First-principles data

Task: estimate the r²SCAN+rVV10 result for triclinic C10H16ClN2S4Sb [P-1, triclinic].
Answer: nearest neighbours (H–C) 1.09 Å, nearest neighbours (N–C) 1.31 Å, nearest neighbours (C–S) 1.70 Å, nearest neighbours (Sb–S) 2.49 Å and nearest neighbours (H–Cl) 2.65 Å

Q: What does r²SCAN+U+rVV10 give for trigonal Cl6LiMnTl2 [P-3m1, trigonal]?
A: The nearest neighbours (Mn–Cl) is 2.40 Å, the nearest neighbours (Li–Cl) is 2.50 Å and the nearest neighbours (Tl–Cl) is 3.39 Å.

Q: What does r²SCAN+rVV10 give for Rb4AgAuSb2 [C2/m]?
A: The nearest neighbours (Au–Sb) is 2.66 Å, the nearest neighbours (Ag–Sb) is 2.68 Å and the nearest neighbours (Rb–Rb) is 3.68 Å.

Task: estimate the r²SCAN result for orthorhombic AlMgZn2 [Cmcm, orthorhombic].
Answer: nearest neighbours (Zn–Zn) 2.55 Å, nearest neighbours (Zn–Al) 2.59 Å and nearest neighbours (Mg–Al) 2.85 Å

Task: estimate the r²SCAN result for monoclinic As2CaO8Rb3 [C2/m, monoclinic].
Answer: nearest neighbours (As–O) 1.69 Å, nearest neighbours (Ca–O) 2.33 Å and nearest neighbours (Rb–O) 2.76 Å

Task: estimate the r²SCAN result for AuSbO4 [C2/c].
Answer: nearest neighbours (Sb–O) 1.92 Å and nearest neighbours (Au–O) 1.99 Å

Task: estimate the r²SCAN result for Sc2Ni4GaSi3 [P-4m2].
Answer: nearest neighbours (Ni–Si) 2.20 Å, nearest neighbours (Ni–Ga) 2.33 Å and nearest neighbours (Sc–Ni) 2.90 Å

Q: What does r²SCAN+U+rVV10 give for triclinic Cl8Co2CsK [P-1, triclinic]?
A: The nearest neighbours (Co–Cl) is 2.17 Å, the nearest neighbours (K–Cl) is 3.11 Å and the nearest neighbours (Cs–Cl) is 3.53 Å.

Q: What does r²SCAN give for orthorhombic Ir3Si2Sr [Imma, orthorhombic]?
A: The nearest neighbours (Ir–Si) is 2.42 Å and the nearest neighbours (Sr–Si) is 3.18 Å.

Task: estimate the r²SCAN result for monoclinic AgCoCuLa2 [P2_1/m, monoclinic].
Answer: nearest neighbours (Co–Co) 2.29 Å, nearest neighbours (Co–Cu) 2.54 Å, nearest neighbours (Cu–Ag) 2.66 Å, nearest neighbours (La–Co) 2.86 Å and nearest neighbours (La–Cu) 2.99 Å

Task: estimate the r²SCAN result for Ti2MnRh [P4/mmm].
Answer: nearest neighbours (Ti–Mn) 2.56 Å and nearest neighbours (Ti–Rh) 2.67 Å

Q: What does r²SCAN give for monoclinic Li2Na3O6Pu [C2/m, monoclinic]?
A: The nearest neighbours (Pu–O) is 1.99 Å, the nearest neighbours (Li–O) is 2.18 Å and the nearest neighbours (Na–O) is 2.32 Å.

Q: What does r²SCAN give for orthorhombic Ag2PdSr3 [Pnma, orthorhombic]?
A: The nearest neighbours (Pd–Ag) is 2.79 Å and the nearest neighbours (Sr–Pd) is 3.13 Å.

Q: What does r²SCAN give for trigonal Li2P2Th [P-3m1, trigonal]?
A: The nearest neighbours (Li–P) is 2.59 Å and the nearest neighbours (Th–P) is 2.91 Å.

Q: What does r²SCAN give for tetragonal Al3Ca2GaPd4 [P-4m2, tetragonal]?
A: The nearest neighbours (Pd–Al) is 2.45 Å, the nearest neighbours (Pd–Ga) is 2.53 Å and the nearest neighbours (Ca–Pd) is 3.27 Å.

Q: What does r²SCAN+rVV10 give for tetragonal AsCsMn [P4/nmm, tetragonal]?
A: The nearest neighbours (Mn–As) is 2.60 Å and the nearest neighbours (Cs–As) is 3.54 Å.